Calculated properties

GW (G₀W₀@r²SCAN) run on kotoite-type cadmium orthoborate finished: computed band gap = 3.84 eV
r2SCAN run on Pt₄Pd₅Mg₄ (space group I4/m) finished: computed band gap = 0.00 eV
r2SCAN run on AgPt₈La₃ (space group R3m) finished: computed band gap = 0.00 eV
HSE06 run on CrInLi₂O₄ (space group I4̄m2) finished: computed band gap = 4.32 eV
r2SCAN run on RhTaB (space group Cmcm) finished: computed band gap = 0.00 eV
HSE06 run on NbGaSr₄O₈ (space group P2₁/c) finished: computed band gap = 4.75 eV
r2SCAN run on Mn2TiS4 (space group C2/m) finished: computed band gap = 0.11 eV
HSE06 run on CaLaTi2O6 (space group Pc) finished: computed band gap = 0.93 eV
HSE06 run on ThInCsCl₆ (space group P3̄1c) finished: computed band gap = 4.94 eV
HSE06 run on MgXe2 (space group P4/nmm) finished: computed band gap = 0.00 eV
HSE06 run on NiSr₃As₂ (space group Pnma) finished: computed band gap = 0.48 eV
HSE06 run on ZrKF₅ (space group P1̄) finished: computed band gap = 8.10 eV
HSE06 run on CaBi2RuO6 (space group C2) finished: computed band gap = 1.73 eV
r2SCAN run on GaCaLiP₂ (space group C2/m) finished: computed band gap = 1.22 eV
HSE06 run on C9H3N3 (space group C2/c) finished: computed band gap = 4.11 eV
HSE06 run on VGaF₄ (space group C2/c) finished: computed band gap = 2.55 eV
HSE06 run on Li5GaO4 (space group Pbca) finished: computed band gap = 5.69 eV
HSE06 run on Tl3DyBi2Se6 (space group C2/m) (remark: 4f levels left out) finished: computed band gap = 1.19 eV
r2SCAN run on ZnCm2Po2O6(SO4)2 (space group P-1) finished: computed band gap = 4.22 eV
HSE06 run on CoCs₃F₅ (space group I4/mcm) finished: computed band gap = 5.15 eV
HSE06 run on LiCsSbCl₆ (space group P312) finished: computed band gap = 0.91 eV
HSE06 run on TcNaRbF₆ (space group P3̄1c) finished: computed band gap = 4.52 eV
r²SCAN+rVV10 run on GaSCl (space group Pmn2₁) finished: computed band gap = 3.61 eV
HSE06 run on InYbBa₂Se₅ (space group Cmc2₁) finished: computed band gap = 1.46 eV
HSE06 run on CrMnMg₁₄O₁₆ (space group Pmmm) finished: computed band gap = 2.34 eV
GW (G₀W₀@r²SCAN) run on ordered Mg₀.₈Cd₀.₂S (space group I4̄m2) finished: computed band gap = 4.44 eV
HSE06 run on C₁₆H₁₆BFeP (space group P1̄) finished: computed band gap = 4.35 eV
r2SCAN run on EuNa₂P₄O₁₂ (space group P4/nbm) finished: computed band gap = 0.61 eV
HSE06 run on Bi₂K₂CsBr₉ (space group P321) finished: computed band gap = 3.13 eV
HSE06 run on C₁₂H₆Br₄O₄S (space group C2/c) finished: computed band gap = 4.05 eV
r²SCAN+rVV10 run on RaTl₂Br₈ (space group C2/m) finished: computed band gap = 1.74 eV
r2SCAN run on Ga₂Cu₂MgCa (space group P3̄m1) finished: computed band gap = 0.00 eV